DFT results

CdPbRb2Te4 (I-42m, tetragonal), at the lattice parameters of Rb2CdGeTe4 by r2SCAN meta-GGA => average nearest-neighbor distance 3.073 Å, mean Pb-site bond distance (CN = 4) 2.872 Å
CaTi2O4 (Cmcm), +1.5% shear strain between [100] and [001] by r2SCAN meta-GGA => average nearest-neighbor distance 2.047 Å, shortest O–X distance (X in the first shell) 1.966 Å, longest O–neighbour distance in the first coordination sphere 2.396 Å
CaCuTe2 (P4/mmm, tetragonal), at the lattice parameters of CaAgTe2 by r2SCAN meta-GGA => average nearest-neighbor distance 3.068 Å, mean Cu-site bond distance (CN = 6) 3.074 Å
CoPS3 (C2/m, monoclinic) by r2SCAN+rVV10 (remark: doubtful: two programs disagree under rev-vdW-DF2) => average nearest-neighbor distance 2.116 Å
stannite-type Cu2Se4SnZn, +6.75% [110]/[001] shear strain by r2SCAN meta-GGA => average nearest-neighbor distance 2.430 Å, shortest Se–X distance (X in the first shell) 2.399 Å, longest Se–neighbour distance in the first coordination sphere 2.610 Å
As3Ga7N2P2 (R3m, rhombohedral), +1.2% [0001]/[1-100] shear strain by r2SCAN meta-GGA => average nearest-neighbor distance 2.212 Å, shortest As–X distance (X in the first shell) 2.358 Å, longest As–neighbour distance in the first coordination sphere 2.440 Å
CsH3Sr (Pm-3m, cubic), uniaxial ε_[001] = +2%, ε⊥ = 0 by DFT (PBEsol) => average nearest-neighbor distance 2.610 Å, shortest Cs–X distance (X in the first shell) 3.396 Å, longest Cs–neighbour distance in the first coordination sphere 3.430 Å
C3Ti2Zr (Immm, orthorhombic), +2.4% [100]/[001] shear strain by r2SCAN meta-GGA => average nearest-neighbor distance 2.174 Å, shortest Ti–X distance (X in the first shell) 2.148 Å, longest Ti–neighbour distance in the first coordination sphere 2.266 Å